{"compound": "orthorhombic ordered GaP0.75As0.25", "space_group": "P2221, #17", "system": "neutral phosphorus-on-arsenic antisite defect (P_As), 32-atom cell", "method": "B3LYP", "theoretical maximum gap around the Fermi energy [eV]": 2.555, "theoretical E_LUMO − E_HOMO [eV]": 2.555, "experimental value": "GaP0.75As0.25 (alloy, F-43m): band gap = 2.12 eV (300 K, indirect, single-crystal epitaxial film, optical measurement)"}
{"compound": "orthorhombic MgYRh", "space_group": "Pnma, #62", "system": "substitutional silver on the magnesium site (Ag_Mg), 1 in 8", "method": "optB88-vdW", "remark": "doubtful: it includes the strain energy of another functional's geometry", "substitution energy E_sub [eV]": 0.1}